{"compound": "bare α-quartz SiO2(0001), closed by siloxane bridges", "system": "O atom (bonded to C and Al, and to Si of the surface) of intact adsorbed AlMe2(OiPr), coverage 0.70 per nm²", "method": "PBEsol ΔSCF on r2SCAN+rVV10 geometries", "remark": "its lab check passed, but had no case like this", "EB(O 1s) (adsorbate-free surface E_vac = 0, calibrated to one experimental line) [eV]": 538.03, "O 1s binding energy shift relative to the substrate peak [eV]": -0.26}
{"compound": "non-crystalline HfO2 carrying 6.7 OH per nm² of surface", "system": "O atom (in C4H10O3P; bonded to P, and to Hf of the surface) of reacted BuPO3H2 (split into C4H10O3P (on Hf) and H (on O)), coverage 0.42 × 10¹⁴ cm⁻²", "method": "PBEsol ΔSCF on r2SCAN+rVV10 geometries", "remark": "its lab check passed, but had no case like this; one small patch, and a learned potential made the glass; other products may be lower", "EB(O 1s) (adsorbate-free surface E_vac = 0, calibrated to one experimental line) [eV]": 535.80, "O 1s binding energy shift relative to the substrate peak [eV]": 1.29}
{"compound": "adsorbate-free Co (0001) facet", "system": "O atom (bonded to O, and to Co of the surface; one of 2 alike) of intact adsorbed O3, coverage 1.19 × 10¹⁴ cm⁻²", "method": "RPBE ΔSCF on r2SCAN+rVV10 geometries", "remark": "at best metastable, as a reacted form is lower", "O 1s core-level binding energy (CLBE, Fermi-level reference, aligned to one measured peak) [eV]": 530.62}
{"compound": "hydroxyl-terminated hexagonal La2O3(0001) with a surface OH density of 10.0 nm⁻²", "system": "surface O atom (bonded to 3 La, and to Al of the adsorbate; 0.3 Å below the adsorbate-free surface's top heavy atom; one of 2 alike) beside the adsorbed product of the step O-H* + O-AlEt2* → (O)2AlEt* + C2H6 (earlier: AlEt3 monomer binds at O-H and loses Et as C2H6), coverage 0.83 × 10¹⁴ cm⁻²", "method": "r2SCAN ΔSCF on r2SCAN+rVV10 geometries", "remark": "its lab check passed, but had no case like this; one of several forms of this termination; the surface is metastable, as it has a lower form; the product may have lower forms; a little less sure, as it converged slowly", "EB(O 1s) (adsorbate-free surface E_vac = 0, calibrated to one experimental line) [eV]": 532.54}
{"compound": "GaAs(110) with one OH on each surface Ga atom and one H on each surface As atom", "system": "surface O atom (bonded to H and Ga, and to Al of the adsorbate; level with the adsorbate-free surface's top heavy atom) beside the adsorbed product of the step O-H* + AlMe3 → O-AlMe2* + CH4, coverage 0.74 × 10¹⁴ cm⁻²", "method": "r2SCAN ΔSCF on r2SCAN+rVV10 geometries", "remark": "its lab check passed, but had no case like this; the surface is metastable, as it has a lower form; the product may have lower forms", "EB(O 1s) (adsorbate-free surface E_vac = 0, calibrated to one experimental line) [eV]": 537.09}
{"compound": "surface-hydroxylated (0001) α-Al2O3 (areal density of bridging OH = 15.3 nm⁻²)", "system": "surface O atom (bonded to 2 Al, and to Al of the adsorbate; accepting an H bond from O; level with the adsorbate-free surface's top heavy atom) beside the adsorbed product of the step O-AlMe(OiPr)* + H2O2 → O-Al(OMe)(OiPr)* + H2O (earlier: AlMe2(OiPr) monomer binds at O-H and loses Me as CH4), coverage 0.73 × 10¹⁴ cm⁻²", "method": "r2SCAN ΔSCF on r2SCAN+rVV10 geometries", "remark": "its lab check passed, but had no case like this; the product may have lower forms", "EB(O 1s) (adsorbate-free surface E_vac = 0, calibrated to one experimental line) [eV]": 533.91, "O 1s binding energy shift relative to the substrate peak [eV]": -0.33, "O 1s core-level shift excluding final-state screening, relative to the same line of the substrate [eV]": -0.69, "screening component of the substrate-referenced oxygen 1s binding-energy shift [eV]": 0.36}
{"compound": "wurtzite ZnO(10-10) fluorinated to 11.9 F/nm²", "system": "surface O atom (bonded to 4 Zn; 1.5 Å below the adsorbate-free surface's top heavy atom) beside reacted SiHCl3 (split into Cl2HSi (on O) and Cl (on Zn)), coverage 0.75 × 10¹⁴ cm⁻²", "method": "PBEsol ΔSCF on r2SCAN+rVV10 geometries", "remark": "its lab check passed, but had no case like this; the surface is metastable, as it has a lower form; other products may be lower", "EB(O 1s) (adsorbate-free surface E_vac = 0, calibrated to one experimental line) [eV]": 537.45, "O 1s binding energy shift relative to the substrate peak [eV]": 0.26}
{"compound": "hydroxylated monoclinic ZrO2(-111) surface (4.5 bridging OH/nm²)", "system": "surface O atom (bonded to H and Zr, and to C of the adsorbate; 0.8 Å above the adsorbate-free surface's top heavy atom) beside intact adsorbed MeCHO, coverage 0.75 × 10¹⁴ cm⁻²", "method": "HSE06 ΔSCF on r2SCAN+rVV10 geometries", "remark": "its lab check passed, but had no case like this; a bond of the surface opens", "EB(O 1s) (adsorbate-free surface E_vac = 0, calibrated to one experimental line) [eV]": 537.79, "O 1s binding energy shift relative to the substrate peak [eV]": 3.16}
{"compound": "non-crystalline Ta2O5 carrying 4.7 OH per nm² of surface", "system": "O atom (bonded to H and C, and to Ta of the surface) of intact adsorbed MeOH, coverage 0.79 × 10¹⁴ cm⁻²", "method": "r2SCAN ΔSCF on r2SCAN+rVV10 geometries", "remark": "its lab check passed, but had no case like this; one small patch, and a learned potential made the glass; the surface is metastable, as it has a lower form", "EB(O 1s) (adsorbate-free surface E_vac = 0, calibrated to one experimental line) [eV]": 538.80, "O 1s binding energy shift relative to the substrate peak [eV]": 3.57, "O 1s core-level shift excluding final-state screening, relative to the same line of the substrate [eV]": 1.75, "screening component of the substrate-referenced oxygen 1s binding-energy shift [eV]": 1.82}
{"compound": "bixbyite-phase In2O3(111) after hydroxylation, with 3.4 OH/nm² in bridging positions", "system": "O atom (in C5H7O2; bonded to C, and to In of the surface; one of 2 alike) of reacted acetylacetone (enol) (split into C5H7O2 (on In) and H (on O)), coverage 0.56 × 10¹⁴ cm⁻²", "method": "PBEsol ΔSCF on r2SCAN+rVV10 geometries", "remark": "other products may be lower", "EB(O 1s) (adsorbate-free surface E_vac = 0, calibrated to one experimental line) [eV]": 535.91, "O 1s binding energy shift relative to the substrate peak [eV]": 1.86}
{"compound": "bare (0001)-oriented β-Si3N4 surface", "system": "O atom (bonded to H and C; donating an H bond to N) of intact adsorbed HCOOH, coverage 0.67 × 10¹⁴ cm⁻²", "method": "PBEsol ΔSCF on r2SCAN+rVV10 geometries", "remark": "its lab check passed, but had no case like this; the surface is metastable, as it has a lower form; at best metastable, as a reacted form is lower", "EB(O 1s) (adsorbate-free surface E_vac = 0, calibrated to one experimental line) [eV]": 537.98}
{"compound": "m-HfO2(010) clad between W(110) electrode layers", "system": "O atom (bonded to 4 Hf at 2.12 to 2.29 Å; 4.0 Å from the defect's centre; 4.1 Å into the monoclinic HfO2(010) from the electrode's outer plane) at N on O's site (1.5 Å outside the electrode's outer plane) in a stack", "method": "r2SCAN ΔSCF", "remark": "atoms' shifts narrowly missed their lab check; one small model of the interface; atoms move off their sites; the oxide's binding energies are probably too high", "O 1s XPS peak position in binding energy (EF = 0, calibrated to one measured peak) [eV]": 531.43}
{"compound": "(111)-oriented CoSi2 with a bare surface ending in the atomic planes Si, Co, Si", "system": "O atom (bonded to Mo, and to Si of the surface) of intact adsorbed MoOCl4, coverage 0.91 × 10¹⁴ cm⁻²", "method": "r2SCAN ΔSCF on r2SCAN+rVV10 geometries", "remark": "its lab check passed, but had no case like this; partly dissociated, with a bond stretched by over 18%; at best metastable, as a reacted form is lower", "O 1s core-level binding energy (CLBE, Fermi-level reference, aligned to one measured peak) [eV]": 529.85}
{"compound": "bare (010)-oriented β-Ga2O3 surface", "system": "O atom (in O2; bonded to O, and to Ga of the surface; accepting an H bond from O; one of 2 alike) of reacted H2O2 (split into O2 (on Ga) and 2 × H (on O)), coverage 0.73 × 10¹⁴ cm⁻²", "method": "PBEsol ΔSCF on r2SCAN+rVV10 geometries", "remark": "its lab check passed, but had no case like this; the surface is metastable, as it has a lower form; other products may be lower; less sure, as electrons probably drifted into a level that the hole pulls down", "EB(O 1s) (adsorbate-free surface E_vac = 0, calibrated to one experimental line) [eV]": 537.74, "O 1s binding energy shift relative to the substrate peak [eV]": 1.32}
{"compound": "non-crystalline InGaZnO4 carrying 6.9 OH per nm² of surface", "system": "surface O atom (bonded to H and Ga, and to Ga of the adsorbate; donating an H bond to O; 1.7 Å below the adsorbate-free surface's top heavy atom) beside the adsorbed product of the step O-Ga(NMe2)2* + H2O → O-Ga(NMe2)(OH)* + HNMe2 (earlier: Ga(NMe2)3 monomer binds at O-H and loses NMe2 as HNMe2), coverage 0.86 × 10¹⁴ cm⁻²", "method": "HSE06 ΔSCF on r2SCAN+rVV10 geometries", "remark": "its lab check passed, but had no case like this; one small patch, and a learned potential made the glass; the surface is metastable, as it has a lower form; the product may have lower forms", "EB(O 1s) (adsorbate-free surface E_vac = 0, calibrated to one experimental line) [eV]": 536.21, "O 1s binding energy shift relative to the substrate peak [eV]": 1.68}
{"compound": "Si(111) slab with every first-layer Si terminated by a single OH", "system": "surface O atom (bonded to H and Si, and to Zr of the adsorbate; donating an H bond to Cl; level with the adsorbate-free surface's top heavy atom) beside reacted ZrCl4 (split into Cl3Zr (on O) and Cl (with no bond to the surface)), coverage 0.87 × 10¹⁴ cm⁻²", "method": "r2SCAN ΔSCF on r2SCAN+rVV10 geometries", "remark": "its lab check passed, but had no case like this; an idealized termination; other products may be lower", "EB(O 1s) (adsorbate-free surface E_vac = 0, calibrated to one experimental line) [eV]": 536.43}